DFT results

compound; symmetry; case; functional; result
Pt9LiAg2; P-3m1; -; r2SCAN; "a 5.562 Å; cell parameter along the c axis 6.831 Å; theoretical density 17.95 g cm⁻³; nearest-neighbor distance averaged over all atoms 2.750 Å; d_min(Pt–first shell) 2.738 Å; longest Pt bond length in the first coordination shell 2.846 Å"
BaPbTa2O6; P4/mmm; -2% isotropic strain within the (001) plane; r2SCAN; "a 3.992 Å; cell parameter along the c axis 8.277 Å; theoretical density 10.10 g cm⁻³; nearest-neighbor distance averaged over all atoms 2.176 Å; d_min(Ta–first shell) 1.996 Å; longest Ta bond length in the first coordination shell 2.071 Å"
Mo5Cu2; C2/m; -; r2SCAN; "a 13.04 Å; lattice parameter b 2.585 Å; cell parameter along the c axis 6.763 Å; theoretical density 9.762 g cm⁻³; nearest-neighbor distance averaged over all atoms 2.585 Å; conventional unit cell angle β 115.1 deg"
C4H8N2O2Se; P-1; -; HSE06+D3; "a 5.896 Å; lattice parameter b 7.130 Å; cell parameter along the c axis 8.670 Å; theoretical density 1.928 g cm⁻³; nearest-neighbor distance averaged over all atoms 1.168 Å; d_min(C–first shell) 1.072 Å"
TiAg8; I4/mmm; -; PBEsol; "a 8.675 Å; cell parameter along the c axis 3.986 Å; theoretical density 10.08 g cm⁻³; nearest-neighbor distance averaged over all atoms 2.843 Å"
Sn2TiPbO6; P4mm; -; r2SCAN; "a 3.873 Å; cell parameter along the c axis 9.091 Å; theoretical density 7.166 g cm⁻³; nearest-neighbor distance averaged over all atoms 2.035 Å"
MnFeGe2; P4/mmm; -; PBEsol; "a 2.880 Å; cell parameter along the c axis 5.760 Å; theoretical density 8.900 g cm⁻³; nearest-neighbor distance averaged over all atoms 2.493 Å; d_min(Mn–first shell) 2.497 Å; longest Mn bond length in the first coordination shell 2.497 Å"
Al5N3As2; I4/mmm; -; r2SCAN; "a 3.198 Å; cell parameter along the c axis 25.42 Å; theoretical density 4.174 g cm⁻³; nearest-neighbor distance averaged over all atoms 2.035 Å"